{"compound": "Cl_W substitutional defect at the coincidence-site interface of tetragonal-phase WSi2(110) and Ti-terminated TiN(111)", "system": "interfacial solute density of one atom per 0.71 nm², 4:9 surface cells in coincidence at 0.2°, TiN side strained by 1.2% and 0.4%", "method": "DFT-r2SCAN", "remark": "not checked against measurements; an idealized interface, with no sites tried inside the TiN; the conductor would break within itself first", "free-surface segregation energy from a substitutional site in bulk WSi2 (negative if bound) (solute on the TiN fracture surface) [eV]": -8.80}